Computed values

YNb3S6 in P63/mcm, (10-10) surface, ending in NbS2 over YNbS2, from the bulk band edges | r2SCAN | IP: 4.3 eV
ScSbTe3 in Pnma, (102) surface, ending in Te over SbTe (out of SbTe3), Te, Sb, Te, Sc, Sc, Te, Sb, 3 Te (out of SbTe3) and Sc, from the bulk band edges | r2SCAN+rVV10 | IP: 4.8 eV
monoclinic CdMgTe₂ in Cm, No. 8, (113̄) facet, CdMgTe2 termination above CdMgTe2, from the bulk band edges | r2SCAN+rVV10 | IP: 5.8 eV
Zn2InSbO6 in R3, (11-20) surface, ending in 2 O over O, from the bulk band edges | r2SCAN | IP: 7.6 eV
tetragonal CuBiOSe in P4/nmm, No. 129, (101) facet, Bi termination above CuO, from the bulk band edges | HSE06 | IP: 4.2 eV
AgGaSeS in I212121, (011) surface, ending in S over Ga, from the bulk band edges | r2SCAN | IP: 6.0 eV
orthorhombic MoMgTeO₆ in P2₁2₁2, No. 18, (001) facet, 2 O termination above Mo, from the bulk band edges | HSE06 | IP: 8.8 eV
CuAs2O6 in C2/c, (100) surface, ending in O over O, As and O, from the bulk band edges | HSE06 | IP: 9.9 eV